r²SCAN run on CaNi6Cu6 (Immm, No. 71) finished: ε_2^inter(3 eV) = 12, ε_2^inter(5 eV) = 6.7
r²SCAN run on LaRuGe3 (I4mm, No. 107) finished: ε_2^inter(0.5 eV) = 15, ε_2^inter(0.75 eV) = 21, ε_2^inter(1 eV) = 37, ε_2^inter(1.25 eV) = 23, ε_2^inter(1.5 eV) = 30, ε_2^inter(2 eV) = 23
r²SCAN run on Ba2Ir2GaSn3 (Cm, No. 8) finished: ε_2^inter(3 eV) = 9.9, ε_2^inter(5 eV) = 6.7
r²SCAN run on Ni11As8 (P41212, No. 92) finished: ε_2^inter(0.5 eV) = 80, ε_2^inter(0.75 eV) = 62, ε_2^inter(1 eV) = 49, ε_2^inter(1.25 eV) = 41, ε_2^inter(1.5 eV) = 28, ε_2^inter(2 eV) = 19